HSE06 ΔSCF on r2SCAN+rVV10 geometries run on α-cristobalite SiO2(101) with 4.9 single silanols per nm², N atom (in C10H24N3O3W; bonded to 2 C and W) of the adsorbed product of the step O-W(NtBu)2(NMe2)* + O3 → O-W(NtBu)2(NMeCH2-OOOH)* (earlier: W(NtBu)2(NMe2)2 binds at O-H and loses NMe2 as HNMe2), coverage 0.61 per nm² (remark: not checked against measurements; the product may have lower forms) finished: ΔBE(N 1s) relative to N coordinated to 2 C and one W in gaseous W(NtBu)2(NMe2)2 = 0.89 eV